According to r²SCAN molecular dynamics, the recoil ejection of ZnCl from the surface of initially bare wurtzite ZnO(10-10), then modified (O replaced by 2 Cl: 1.5 per nm²) (kick along the outward normal to the group ZnCl as a whole with ligands that it shared with its neighbours, which has 2 Zn-O, 1 Zn-Cl and 2 Cl-Zn bonds to the surface and whose Zn lies 2.85 Å below the highest atom, 1.34 nm² cell at 0 K, one trajectory after a recoil of 6.541 eV) has an outgoing polar angle θ_out of ZnCl₂ at the point of escape of 35 degrees, a translational kinetic energy of ZnCl₂ parallel to the surface at the moment of escape of 0.18 eV, a kinetic energy of the ZnCl₂ group about its centre of mass as it comes free of 0.39 eV, a substrate kinetic energy as ZnCl₂ escapes from the surface of 1.34 eV and a Δr_max of the slab atoms as the ejected ZnCl₂ comes clear of 0.72 Å. According to r²SCAN molecular dynamics, the recoil ejection of Br from the surface of initially adsorbate-free Al(111) slab with Br added at an areal density of 3.6 nm⁻² (outermost Br coordinated to 1 Al of the surface, one run after a 3.5 eV kick straight out along the normal, lateral cell area 0.83 nm², 0 K) has an outgoing polar angle θ_out of BrAl at the point of escape of 5 degrees, a translational kinetic energy of BrAl parallel to the surface at the moment of escape of 0.00 eV, a kinetic energy of the BrAl group about its centre of mass as it comes free of 0.75 eV, a substrate kinetic energy as BrAl escapes from the surface of 0.13 eV and a Δr_max of the slab atoms as the ejected BrAl comes clear of 0.22 Å.